At the r²SCAN+rVV10 level, wurtzite AlN with 50% Sc on the cation sublattice ((0001) film, biaxial strain ε = -3%, one Al₂₄Sc₂₄N₄₈ quasirandom cell, lowest-lying unconstrained +P to −P path found, 48 f.u.) shows a cell volume per cation at the saddle point of 24.06 Å^3, a c/a ratio at the saddle point of 1.570 and a calculated E_g (at the transition state) of 3.06 eV.

At the r²SCAN+rVV10 level, yttrium-doped Al₀.₇₅Sc₀.₂₅N, hexagonal BN-like polymorph with planarity enforced, 16.7% cation-site doping (wz (0001) in-plane lattice, ε_∥ = 0%, 1 SQS, Al₂₈Sc₁₂Y₈N₄₈) shows a unit-cell volume per cation site of 22.64 Å^3, a c/a lattice parameter ratio of 1.389 and an average in-plane normal stress, (σ_1 + σ_2)/2, tension positive of -19.5 GPa.

According to r²SCAN+rVV10, polar orthorhombic (Pca21) HfO2 with Zr on 50% of the cation sites (stress-free, one quasi-random Hf16Zr16O64 cell) has a unit-cell volume per cation site of 33.49 Å^3 and a ⟨δ_polar⟩ of the anions from fluorite sites of 0.287 Å.

At the r²SCAN+rVV10 level, polar orthorhombic (Pca21) ZrO2 with Ce on 6.25% of the cation sites ((001) film at +1% biaxial strain, one quasi-random Zr30Ce2O64 cell) shows a unit-cell volume per cation site of 34.85 Å^3, a ⟨δ_polar⟩ of the anions from fluorite sites of 0.267 Å and an average in-plane normal stress, (σ_1 + σ_2)/2, tension positive of 4.1 GPa.

According to r²SCAN+rVV10, the nonpolar orthorhombic Pbcn polymorph of HfO₂ in which La occupies 3.12% and Al occupies 3.12% of the metal sites while vacancies on 1.56% of the O sites maintain electroneutrality (σ = 0, single SQS configuration, Hf₃₀LaAlO₆₃) has a unit-cell volume per cation site of 36.09 Å^3.

According to r²SCAN+rVV10, Ca-doped, O-deficient Pca2_1 ZrO₂ with Ca on 3.12% of cation sites and O vacancies on 1.56% (charge-compensating) plus 1.56% (uncompensated) of the O sites (σ = 0, single SQS configuration, Zr₃₁CaO₆₂) has a unit-cell volume per cation site of 33.98 Å^3 and a ⟨δ_polar⟩ of the anions from fluorite sites of 0.277 Å.

According to r²SCAN+rVV10, polar orthorhombic (Pca21) HfO2 with Al on 12.5% of the cation sites and compensating vacancies on 3.12% of the O sites ((001) film at -2% biaxial strain, one quasi-random Hf28Al4O62 cell) (remark: a more distorted form of the stress-free polar phase is lower) has a unit-cell volume per cation site of 31.84 Å^3, a ⟨δ_polar⟩ of the anions from fluorite sites of 0.220 Å and an average in-plane normal stress, (σ_1 + σ_2)/2, tension positive of -8.3 GPa.

At the r²SCAN+rVV10 level, Pca2₁ Hf₀.₅Zr₀.₅O₂ with 12.5% La on cation sites and 6.25% F on anion sites (stress-free, single Hf₁₄Zr₁₄La₄O₆₀F₄ special quasirandom structure, collective polarization reversal through the Pbcm intermediate with oxygen crossing the cation planes) shows a cell volume per cation at the saddle point of 34.64 Å^3 and a calculated E_g (at the transition state) of 4.20 eV.

According to r²SCAN+rVV10, wurtzite Al₀.₈₃Sc₀.₁₇N with 2.08% Gd on the cation sublattice (no applied stress, one quasirandom Al₃₉Sc₈GdN₄₈ supercell, single-domain homogeneous reversal by way of the h-BN-type structure) (remark: 4f levels left out) has a cell volume per cation at the saddle point of 21.09 Å^3, a c/a ratio at the saddle point of 1.289 and a calculated E_g (at the transition state) of 2.62 eV.

According to r²SCAN+rVV10, wurtzite AlN with 8.33% Lu on the cation sublattice ((0001)-oriented film at -3% biaxial strain, single Al₄₄Lu₄N₄₈ special quasirandom structure) has a unit-cell volume per cation site of 20.75 Å^3, a c/a lattice parameter ratio of 1.669, a ū (cell-averaged internal parameter) of 0.3746 and an average in-plane normal stress, (σ_1 + σ_2)/2, tension positive of -14.3 GPa.

At the r²SCAN+rVV10 level, Ce-doped polar orthorhombic Hf₀.₂₅Zr₀.₇₅O₂ (Pca2₁) with Ce on 6.25% of cation sites (stress-free, single Zr₂₃Hf₇Ce₂O₆₄ special quasirandom structure, collective polarization reversal through the Pbcm intermediate with oxygen crossing the cation planes) shows a cell volume per cation at the saddle point of 33.35 Å^3 and a calculated E_g (at the transition state) of 2.43 eV.

At the r²SCAN+rVV10 level, O-deficient, Al-doped monoclinic Hf₀.₅Zr₀.₅O₂ (P21/c), 6.25% of cation sites holding Al and 1.56% of O sites empty for charge neutrality (coherent with the (001) plane of the polar phase at -1% biaxial strain, in its own most stable orientation, one SQS supercell (Hf₁₅Zr₁₅Al₂O₆₃)) shows a unit-cell volume per cation site of 33.78 Å^3 and an average in-plane normal stress, (σ_1 + σ_2)/2, tension positive of -4.3 GPa.